Simulation summary

CCSD(T)//ωB97X-D3(BJ) gives the gas-phase conversion of MoO2Cl2 to MoO2(CH3S)Cl via protonolysis by CH3SH with release of HCl (remark: the same calculation in ωB97M-V missed its lab check on transition metals' reaction enthalpies) a reaction enthalpy at 298 K of 17.0 kJ/mol. rev-vdW-DF2 predicts that SiH3SiH2 adsorbate on the Si-terminated (111) surface of CoSi2 precovered with 2.7 C₅H₅ per nm² (1.49 nm² cell) (remark: the layer rearranges into a higher form than its reference, and a lower one may exist; the search may have missed a lower arrangement of the layer) has a net Bader charge on the adsorbate of -0.14 e, a work function change on adsorption of 0.49 eV and a highest harmonic wavenumber of the adsorbate of 2155 cm-1. r²SCAN ΔSCF on r²SCAN+rVV10 geometries gives a surface O atom (bonded to 2 Al, and to Si of the adsorbate; 0.3 Å above the adsorbate-free surface's top heavy atom) beside reacted SiMe3Cl (split into C3H9Si (on O) and Cl (on Al)) on clean α-Al2O3(1-102) surface (coverage 0.82 per nm²) (remark: its lab check passed, but had no case like this; other products may be lower) a core-level O 1s binding energy (from the vacuum level of the adsorbate-free surface, calibrated to one measured line) of 537.13 eV, a core-level O 1s binding-energy shift (relative to the substrate's own line) of 1.12 eV, an initial-state part of the O 1s shift (relative to the substrate's own line) of 1.17 eV and a final-state (screening) part of the O 1s shift (relative to the substrate's own line) of -0.05 eV. optB88-vdW on rev-vdW-DF2 geometries predicts that an ordered monolayer of the alcohol C10H5F17O (R-OH → RO* + H*, R = 1H,1H,2H,2H-perfluorodecyl, H* on a surface anion) on clean MgO(100) surface (3.25 molecules per nm², 2 per cell) (remark: this kind of calculation missed its lab check; such changes were mostly too negative; protons moved, so the layer isn't quite the equation's product) has a change in work function on coating (the step in the vacuum level, with no band bending) of 0.97 eV. DFT-r2SCAN gives Zn migration by the vacancy mechanism in AuAl2 in Fm-3m (on Al's site, paired with a vacancy of Al) a Bader charge of Zn (at the transition state) of 0.35 e, a magnetic moment of Zn (at the transition state) of 0 μB, a relaxation volume (at the transition state) of 0.9 Å³, a shortest Zn-Au distance (at the transition state) of 2.63 Å and a shortest Zn-Al distance (at the transition state) of 2.92 Å. r²SCAN ΔSCF on HSE06 geometries gives a C atom (bonded to 1 H at 1.10 Å and 3 Si at 1.92 to 1.97 Å; bonded to the added H; 3.8 Å into the 4H-SiC from the interface at the Si face (0001) of 4H-SiC) at interstitial H (charge +1; 4.5 Å into the 4H-SiC from the interface at the Si face (0001) of 4H-SiC) in a stack of SiO2/4H-SiC (polar faces, model 3) (remark: atoms' shifts narrowly missed their lab check; one small model of the interface) a core-level C 1s binding-energy shift (relative to the same atom without the defect) of 1.72 eV. HISS predicts that a near-interface O vacancy with incorporated H in the HfO2/Si(001) stack (6.5 Å into the amorphous HfO2 from interface 1, the upper (001) face of Si against HfO2) (remark: one site in one model; a metastable level in HSE06; the passivant doesn't stay bonded at the defect; an unsure charge correction; its depth differs with its charge; the same calculation in HSE06 missed its lab check) has a transition level above valence band of Si (+3/+2) of 0.97 eV. RPBE predicts that the Cu-Be compound CuBe in Pm-3m, #221 (in shear on (110) along [1-11], other stresses relaxed) (remark: not checked against measurements) has an engineering shear strain at the peak stress of 26.2 %. PBEsol ΔSCF on r²SCAN geometries predicts that N on P's site next to a vacancy of In in zinc-blende InP in F-43m (charge -3, atom: N with 3 In at 2.12 Å, part of the defect) (remark: such values missed their lab check; one k-point can split like atoms by about 0.3 eV) has a core-level N 1s binding-energy shift (relative to N on P's site at charge 0) of -1.69 eV. DFT-HSE06 gives an Ar interstitial defect in ordered Mg0.125Zn0.875Se in F-43m, #216 (an ordered alloy, with the pure elements as reservoirs) (remark: a lower state may be missing; not checked against measurements) a formation energy with Fermi level in mid gap of 3.78 eV, a most stable charge with Fermi level in mid gap of 0.00 e and a formation energy with Fermi level at valence band top (charge 0) of 3.78 eV. harmonic transition-state theory on rev-vdW-DF2 gives the reaction O3* → O2* + O* on Ru(10-15) precovered with 1.2 dmpd per nm² (1.69 nm² cell, dmpd: 2,4-dimethylpentadienyl) (remark: this method missed its lab check on clean surfaces' barriers; an adsorbed state may be short-lived; it may split as it lands; no saddle was found on the path) a log10 of the forward rate constant in s⁻¹ (200 °C) of 13.0, a log10 of the forward rate constant in s⁻¹ (300 °C) of 13.1, a log10 of the forward rate constant in s⁻¹ (400 °C) of 13.1 and a log10 of the backward rate constant in s⁻¹ (300 °C, per site at unit coverages) of -15.3. HSE06 on r²SCAN geometries predicts that a Zn atom (neighbours O at 1.95, 1.98 and 2.02 Å; H at 1.76 Å; nearest metal Zn at 2.90 Å; 1.76 Å from the defect) at an O vacancy holding two H (charge +2; as one H on metal and a hydroxyl; the missing O was bonded to 4 Zn; nearest metals Zn at 1.9 Å, Zn at 1.9 Å, Zn at 2.1 Å, Zn at 3.2 Å and Zn at 3.4 Å) in amorphous In-Zn-O with In:Zn = 1:3 (remark: such values missed their lab check; a learned potential made the glass) has a quadrupole coupling C_Q of ⁶⁷Zn of 12.5 MHz and a field-gradient asymmetry η of 0.69. DFT-PBEsol gives the C-F pair (C_Ge–F_i) in diamond-cubic Ge in Fd-3m, #227 (at the measured lattice, charge -1, C2v symmetry, local vibrational mode: the 3rd highest of 3) (remark: the cell may be too small) a harmonic wavenumber (64-site cell, one k-point) of 468 cm-1. harmonic transition-state theory on optB88-vdW//rev-vdW-DF2 predicts that the reaction Al(C2H5)(Cp)* → Al(C2H5)* + (Cp)* on Al-terminated NiAl(100) (remark: the same calculation in rev-vdW-DF2 missed its lab check on barriers) has a log10 of the backward rate constant in s⁻¹ (300 °C, per site at unit coverages) of 0.4. RPBE gives interstitial F at the coincidence interface of tetragonal MoSi2(110) with bcc Ta(110) (one solute atom per 1.06 nm², matched at 3:7 surface cells, rotated by 24.7°, Ta strained by 1.4% and -3.1%) (remark: not checked against measurements; an idealized interface, with no sites tried inside the Ta) a segregation energy from an interstitial site in bulk MoSi2 (negative if bound) (most stable site) of -3.68 eV. r²SCAN on HSE06 geometries gives the P-Zr pair (P_Si–Zr_Si) in alpha-quartz SiO2 in P3_221, #154 (charge 0, spin 1/2, about C1 symmetry, nucleus: Zr with 5 O at 1.92 to 2.76 Å, part of the defect, 3.15 Å from the atom with the most spin) (remark: this charge is never the stable one) a quadrupole coupling eQVzz/h of ⁹¹Zr of 44.7 MHz and a net spin on the atom (in its Voronoi cell) of 0.002 electrons. HISS gives interstitial H in amorphous In-Si oxide (In:Si = 14:1) (mean over sites, Fermi level at the conduction band minimum, against ½H2) (remark: a learned potential made the glass; not checked against measurements; some of its traps are shallow in r2SCAN, and may ionise in a larger cell) a formation energy (charge -1) of 0.90 eV. PBEsol on HSE06 geometries gives the Hf-O pair (Hf_Si–O_N) in beta-Si3N4 (charge 0, spin 1/2, on the N site with 3 Si at a mean 1.73 Å, about Cs symmetry, nucleus: Hf with 4 N at 1.99 to 2.61 Å and 1 O at 2.08 Å, part of the defect and with the most spin) (remark: this charge is never the stable one) a net spin on the atom (in its Voronoi cell) of 0.407 electrons. LAK on r²SCAN geometries gives an In atom (bonded to 5 O at 2.03 to 2.53 Å) in In-Ga-Zn oxide (amorphous, 4:1:1 metal atomic ratio) (defect-free, quenched sample 7) (remark: such values missed their lab check, which had only other elements; a learned potential made the glass) a quadrupole coupling C_Q of ¹¹⁵In of 247 MHz. RPBE predicts that an As dangling bond (backed by one As, one Ga and one In) near the interface of Al2O3 on As-terminated In0.5Ga0.5As(001) (1.3 Å into the In0.5Ga0.5As from interface 1, the upper As-terminated (001) face of In0.5Ga0.5As against Al2O3, total charge 0, reaction: As• + NH3 → As-NH2 + H) (remark: one path at one site in one model; the released atom ends up bonded, not free; an end point may not be fully relaxed; may include a change elsewhere in the stack; more than one step, with one saddle converged; not checked against measurements) has a forward barrier of 2.90 eV. r²SCAN with half a core hole predicts that an O atom (neighbours Zn at 1.90 Å (which has 4 O), Zn at 1.94 Å (4 O), Zn at 1.98 Å (4 O), Zn at 1.98 Å (4 O)) in amorphous In-Zn-O with In:Zn = 1:2 (defect-free, quenched sample 5, 1 eV broadening, energy scale calibrated to ZnO's measured peak) (remark: such values missed their lab check; a learned potential made the glass) has an onset of the O K-edge absorption (where the cross-section reaches 0.25 Mb) of 532.29 eV, a centroid of the O K-edge absorption (over 528 to 548 eV) of 538.95 eV and a peak energy of the O K-edge absorption (the only peak) of 537.1 eV. DFT (LDA) predicts that Ca-doped m-Hf0.75Zr0.25O2 (P21/c), 6.25 cat% Ca, with 3.12% compensating O vacancies (stress-free, one quasi-random Hf23Zr7Ca2O62 cell) (remark: not checked against measurements) has an energy relative to the polar Pca21 phase of -33.3 meV per formula unit. PBEsol ΔSCF on r²SCAN+rVV10 geometries gives a Si atom (bonded to 3 Cl, and to Cu of the surface) of intact adsorbed SiCl3 on bare Cu(111) (coverage 1.14 per nm²) (remark: its lab check passed, but had no case like this) a core-level Si 2p3/2 binding energy (from the Fermi level, calibrated to one measured line) of 101.48 eV. r²SCAN on PBEsol geometries gives zinc replacing tantalum at the pure screw (1/2)⟨111⟩ dislocation in Ta in Im-3m, #229 (Burgers vector 1/2⟨111⟩, line along ⟨111⟩, one defect per 8.5 Å of line) (remark: this method missed its lab check) a binding energy to the dislocation (positive if they attract) of 0.30 eV. DFT (LDA) predicts that C-doped monoclinic ZrO2 (P21/c) with C on 3.12% of anion sites and charge-compensating vacancies on 3.12% of O sites (stress-free, Zr32C2O60 cell) (remark: not checked against measurements) has a shortest edge of the pseudocubic cell of 5.113 Å, a middle edge of the pseudocubic cell of 5.168 Å and a longest edge of the pseudocubic cell of 5.281 Å. rev-vdW-DF2 gives CH3CCH on the Al-terminated (110) surface of D0₂₃ ZrAl3 (remark: this method missed its lab check on binding energies) a harmonic free energy of adsorption at 10 Pa (200 °C) of -1.07 eV, a harmonic free energy of adsorption at 10 Pa (300 °C) of -0.81 eV and a harmonic free energy of adsorption at 10 Pa (400 °C) of -0.54 eV. DFT-r2SCAN predicts that a Sb vacancy in zinc-blende GaSb in F-43m, #216 (net spin 1 μB at charge 0 and 0 μB at charge -1) (remark: one charge is never the lowest (negative U); the same atoms are lower as another defect; one vibration describes it poorly; such values missed their lab check) has an effective phonon energy (charge 0, along the 0/-1 configuration coordinate) of 7 meV, a Huang Rhys factor (charge -1, from the geometry of charge 0) of 44 and an effective phonon energy (charge -1, along the 0/-1 configuration coordinate) of 9 meV. transition-state theory with Eckart tunneling on ωB97M-V//ωB97X-D3(BJ) predicts that the gas-phase conversion of SnCl3F to SnCl2F2 via protonolysis by HF with release of HCl (remark: this method missed its lab check on rates) has a log10 of the rate constant in cm³ molecule⁻¹ s⁻¹ (100 °C, high-pressure limit) of -21.0, a log10 of the rate constant in cm³ molecule⁻¹ s⁻¹ (200 °C, high-pressure limit) of -19.3, a log10 of the rate constant in cm³ molecule⁻¹ s⁻¹ (300 °C, high-pressure limit) of -18.2 and a log10 of the rate constant in cm³ molecule⁻¹ s⁻¹ (400 °C, high-pressure limit) of -17.4. harmonic transition-state theory on rev-vdW-DF2 predicts that the reaction SiHCl3* → SiHCl2* + Cl* on Si-terminated PtSi(011) (axes b < a < c) precovered with 6.3 Cl per nm² (1.58 nm² cell) (remark: this method missed its lab check on clean surfaces' barriers; the layer rearranges into a higher form than its reference, and a lower one may exist; the barrier may be too high, as the path starts above the reactants' lowest state; the surface itself rearranges) has a log10 of the backward rate constant in s⁻¹ (300 °C, per site at unit coverages) of 0.1. HSE06-D3//r²SCAN+rVV10 gives clean monoclinic HfO2(-111) substrate after PCl3 adsorption (coverage 0.76 per nm², reacted: split into PCl2 (on Hf and O) and Cl (on Hf), 1 P-Cl bond opened) (remark: not checked against measurements; other products may be lower) a reactive adsorption energy from the gas (negative if exothermic) of -3.21 eV. optB88-vdW//rev-vdW-DF2 gives the reaction IrF6* → IrF5* + F* on Si-terminated IrSi(011) (axes b < a < c) precovered with 7.6 Si per nm² (1.57 nm² cell) (remark: the same calculation in rev-vdW-DF2 missed its lab check on clean surfaces' barriers; the surface itself rearranges; the clean surface's value is doubtful; further bonds break past the saddle; it binds differently on the clean surface) an energy of the transition state less that on the clean surface, both relative to the gas of -1.67 eV. DFT-HSE06 gives an N vacancy with added H near the Al2O3/Al0.25Ga0.75N(0001) interface (1.5 Å into the Al0.25Ga0.75N from interface 1, the Ga face, (0001), of Al0.25Ga0.75N against Al2O3) (remark: one site in one model; the passivant doesn't stay bonded at the defect; includes a wider rearrangement of the stack; its depth differs with its charge; this method missed its lab check) a transition level above valence band of Al0.25Ga0.75N (+4/+2) of 2.12 eV and a transition level above valence band of Al0.25Ga0.75N (+2/0) of 2.62 eV.